## TiNbO$_4$ (space group Imm2, No. 44)
PBEsol results
density of states within about 0.2 eV of the Fermi energy: 0.599 states/eV per atom

## (001)-oriented LiZn surface (space group Fd$\bar{3}$m, No. 227), d$_{slab}$ = 5.9 Å
LDA results
density of states within about 0.2 eV of the Fermi energy: 0.400 states/eV per atom

## (10$\bar{1}$0)-oriented ZrTi$_2$ surface (space group P6/mmm, No. 191), d$_{slab}$ = 16.1 Å
PBE results
density of states within about 0.2 eV of the Fermi energy: 1.333 states/eV per atom

## (001)-oriented RuCoSi$_2$ surface (space group P2$_1$, No. 4), d$_{slab}$ = 4.6 Å
r2SCAN results
density of states within about 0.2 eV of the Fermi energy: 0.630 states/eV per atom

## (110)-oriented CsCl-type LiAg surface, d$_{slab}$ = 13.2 Å
PBE results
remark: doubtful
density of states within about 0.2 eV of the Fermi energy: 0.312 states/eV per atom

## La2PI2 (space group P-3m1), sheet, 3 layers
LDA (VWN) results
density of states within about 0.2 eV of the Fermi energy: 0.368 states/eV per atom

## (11$\bar{2}$0)-oriented PdNi surface (space group P$\bar{6}$m2, No. 187), d$_{slab}$ = 6.8 Å
PBE results
remark: doubtful
density of states within about 0.2 eV of the Fermi energy: 1.636 states/eV per atom

## (100)-oriented CoNiCu surface (space group Imm2, No. 44), d$_{slab}$ = 6.1 Å
PBEsol results
density of states within about 0.2 eV of the Fermi energy: 1.292 states/eV per atom
spin polarization P close to the Fermi level: -75.34 %
largest on-site spin moment: 1.853 Bohr magnetons

## (10$\bar{1}$0)-oriented NiAuSn$_2$ surface (space group P$\bar{3}$m1, No. 164), d$_{slab}$ = 10.8 Å
RPBE results
density of states within about 0.2 eV of the Fermi energy: 0.603 states/eV per atom

## NbWS$_2$Se$_2$ (space group Cm, No. 8), two-dimensional (2D) nanosheet, 3-layer
PBE+D3(BJ) results
density of states within about 0.2 eV of the Fermi energy: 0.537 states/eV per atom

## CoCuGeSi (space group Pmc21), (010) surface, 5.7 Å film
PBEsol results
density of states within about 0.2 eV of the Fermi energy: 0.761 states/eV per atom

## hexagonal RhB
r2SCAN results
density of states within about 0.2 eV of the Fermi energy: 0.120 states/eV per atom

## Hf2TiN3 (space group Immm), (001) surface, 9.4 Å film
PBEsol results
density of states within about 0.2 eV of the Fermi energy: 0.539 states/eV per atom

## Hf4N3 (space group I4/mmm), (100) surface, 6.7 Å film
r2SCAN results
density of states within about 0.2 eV of the Fermi energy: 0.515 states/eV per atom

## CoFe, (110)-oriented film, slab thickness of about 8 Å
PBE results
density of states within about 0.2 eV of the Fermi energy: 0.674 states/eV per atom
spin polarization P close to the Fermi level: -54.57 %
largest on-site spin moment: 2.902 Bohr magnetons

## (100)-oriented Nb$_3$CN$_2$ surface (space group C2/m, No. 12), d$_{slab}$ = 14.1 Å
LDA results
density of states within about 0.2 eV of the Fermi energy: 0.434 states/eV per atom

## MoReS$_4$ (space group C2/m, No. 12), two-dimensional (2D) nanosheet, 2-layer
r2SCAN+rVV10 results
density of states within about 0.2 eV of the Fermi energy: 0.437 states/eV per atom

## Mo2Cr (space group I4/mmm), (110) surface, 10.9 Å film
WC results
remark: doubtful
density of states within about 0.2 eV of the Fermi energy: 0.887 states/eV per atom

## (010)-oriented CoNiAl$_2$ surface (space group Pmc2$_1$, No. 26), d$_{slab}$ = 4.9 Å
r2SCAN results
density of states within about 0.2 eV of the Fermi energy: 0.451 states/eV per atom

## (101)-oriented Hf$_2$Si surface (space group I4/mcm, No. 140), d$_{slab}$ = 10.0 Å
r2SCAN results
density of states within about 0.2 eV of the Fermi energy: 0.531 states/eV per atom

## (0001)-oriented hexagonal close-packed Na surface, d$_{slab}$ = 9.3 Å
PBEsol+D3(BJ) results
density of states within about 0.2 eV of the Fermi energy: 0.474 states/eV per atom

## (100)-oriented PdAg$_3$ surface (space group I4/mmm, No. 139), d$_{slab}$ = 8.2 Å
revPBE results
density of states within about 0.2 eV of the Fermi energy: 0.283 states/eV per atom

## TiPtSiGe (space group Pmc2$_1$, No. 26)
r2SCAN results
density of states within about 0.2 eV of the Fermi energy: 0.558 states/eV per atom

## CdO, (110)-oriented film, ≈8 Å thick, Cd → Hg substitution at the outermost Cd sites
PBE results
remark: doubtful
density of states within about 0.2 eV of the Fermi energy: 0.338 states/eV per atom

## LiSn (space group P2/m), (110) surface, 5.4 Å film
LDA results
remark: doubtful
density of states within about 0.2 eV of the Fermi energy: 0.391 states/eV per atom

## (001)-oriented Pd$_2$Ni$_3$ surface (space group Immm, No. 71), d$_{slab}$ = 20.3 Å
PBEsol results
density of states within about 0.2 eV of the Fermi energy: 1.767 states/eV per atom
spin polarization P close to the Fermi level: -80.82 %
largest on-site spin moment: 0.808 Bohr magnetons

## (101)-oriented CsFe$_2$As$_2$ surface (space group I4/mmm, No. 139), d$_{slab}$ = 10.8 Å
PBEsol results
density of states within about 0.2 eV of the Fermi energy: 0.852 states/eV per atom
spin polarization P close to the Fermi level: -49.37 %
largest on-site spin moment: 2.213 Bohr magnetons

## (100)-oriented ordered Ta$_{0.25}$Nb$_{0.75}$N surface (space group Imm2, No. 44), d$_{slab}$ = 5.9 Å
r2SCAN results
density of states within about 0.2 eV of the Fermi energy: 0.599 states/eV per atom

## (010)-oriented ordered Hf$_{0.5}$Ti$_{0.5}$N surface (space group Pmmn, No. 59), d$_{slab}$ = 8.8 Å
PBEsol results
density of states within about 0.2 eV of the Fermi energy: 0.435 states/eV per atom

## W$_2$Ga$_5$, (100)-oriented film, slab thickness of about 14 Å
r2SCAN+rVV10 results
density of states within about 0.2 eV of the Fermi energy: 0.488 states/eV per atom

## Co3Cu2 (space group Immm), (001) surface, 6.3 Å film
r2SCAN results
density of states within about 0.2 eV of the Fermi energy: 0.689 states/eV per atom
spin polarization P close to the Fermi level: -63.23 %
largest on-site spin moment: 1.899 Bohr magnetons

## (100)-oriented MnCoAs surface (space group Pmm2, No. 25), d$_{slab}$ = 5.3 Å
PBEsol results
density of states within about 0.2 eV of the Fermi energy: 0.866 states/eV per atom
spin polarization P close to the Fermi level: -37.20 %
largest on-site spin moment: 3.526 Bohr magnetons